Computed values

[r2SCAN+U] NbCrBa2O6 (11-22) surface [P6_3/mmc, hexagonal], top layer O (out of BaO3), then a half layer of BaO, O, Nb, BaO2 (out of BaO3), Cr, BaO3, Cr, BaO3, Nb, O, BaO, O, Nb, BaO3 and Cr: surface energy = 1.35 J/m²
[r2SCAN with HSE06 band edges] CuErS2 [Pnma, orthorhombic], native erbium interstitial (Er_i): unpaired electrons outside 4f shells (charge +3) = 0.00, unpaired electrons outside 4f shells (charge +2) = 1, unpaired electrons outside 4f shells (charge +1) = 0.00, unpaired electrons outside 4f shells (charge 0) = 1
[DFT (r2SCAN)] ceria (CeO2), (331)-oriented surface, top layer O, then Ce: outer atoms move out from slab middle (O) = -0.06 Å
[DFT (r2SCAN)] Mn3YBa4O12 [R-3m, rhombohedral]: net magnetic moment = 0.00 μB per atom
[DFT (r2SCAN)] Pt3Co [Pm-3m, cubic]: formation energy = -0.13 eV per atom
[r2SCAN with HSE06 band edges] t-ZrO2, nickel incorporated on the zirconium sublattice (Ni_Zr) (remark: further charges may be stable): unpaired electrons (charge +3) = 1, unpaired electrons (charge +2) = 0.00, unpaired electrons (charge -1) = 3, unpaired electrons (charge -2) = 2, unpaired electrons (charge -3) = 1, unpaired electrons (charge -4) = 0.00
[r2SCAN on a learned potential's paths] Ir5Sc2Ge [Pbam, orthorhombic], iridium vacancy (Va_Ir) diffusion, path: the easiest: migration barrier = 2.18 eV
[r2SCAN with HSE06 band edges] AlInAg2O4 [P-3m1, trigonal], vacant oxygen site (Va_O), Wyckoff 2d, x = 1/3, y = 2/3, z = 0.09 (remark: further charges may be stable): transition level above valence band (+1/0) = 0.81 eV, transition level below conduction band (+1/0) = 1.24 eV